Q: What does DFT-HSE06 give for the H-Ta pair (H$_\text{i}$–Ta$_\text{Hf}$) in baddeleyite-type hafnia (charge +1, spin 1/2, about C1 symmetry, nucleus: O with 1 Ta at 2.15 Å and 3 Hf at 2.16 to 2.25 Å, 2.15 Å from the atom with the most spin) (remark: this charge is never the stable one)?
A: The principal component of A(¹⁷O) with the smallest absolute value is 1.57 MHz, the intermediate-magnitude principal value of the ¹⁷O hyperfine tensor is 2.75 MHz, the ¹⁷O principal hyperfine coupling constant (largest in magnitude) is -7.51 MHz and the core-polarization contribution to the ¹⁷O isotropic hyperfine coupling constant is 1.10 MHz.